First-principles data

a single Mn adatom on Ir(110) was studied in transition-state theory on r2SCAN+rVV10 with PBEsol's prefactor (remark: this method missed its lab check on barriers; the slab's magnetism may be an artefact), where its adatom hop rate per path along the second-easiest diffusion direction at 25 °C equals 2.9e-09 s⁻¹, its adatom hop rate per path along the second-easiest diffusion direction at 100 °C equals 4.9e-05 s⁻¹, its adatom hop rate per path along the second-easiest diffusion direction at 250 °C equals 3.3 s⁻¹ and its adatom hop rate per path along the second-easiest diffusion direction at 400 °C equals 1600 s⁻¹.
Within transition-state theory on r2SCAN+rVV10 with PBEsol's prefactor, a single Ti adatom on Rh(110) (remark: this method missed its lab check on barriers; the adatom is metastable, as it's lower once it enters or rearranges the surface; the slab's magnetism may be an artefact) is found to have an adatom hop rate per path along the second-easiest diffusion direction at 25 °C of 5.2e-09 s⁻¹, an adatom hop rate per path along the second-easiest diffusion direction at 100 °C of 6.5e-05 s⁻¹, an adatom hop rate per path along the second-easiest diffusion direction at 250 °C of 3.0 s⁻¹ and an adatom hop rate per path along the second-easiest diffusion direction at 400 °C of 1200 s⁻¹.
one Ti adatom on strained Cu(110) (εxx = εyy = +1.5%) was studied in transition-state theory on PBEsol with r2SCAN+rVV10's prefactor (remark: not checked against measurements; the adatom is metastable, as it's lower once it enters or rearranges the surface), where its adatom hop rate per path along the second-easiest diffusion direction at 25 °C equals 1.3e-15 s⁻¹, its adatom hop rate per path along the second-easiest diffusion direction at 100 °C equals 4.4e-10 s⁻¹, its adatom hop rate per path along the second-easiest diffusion direction at 250 °C equals 0.00086 s⁻¹ and its adatom hop rate per path along the second-easiest diffusion direction at 400 °C equals 2.7 s⁻¹.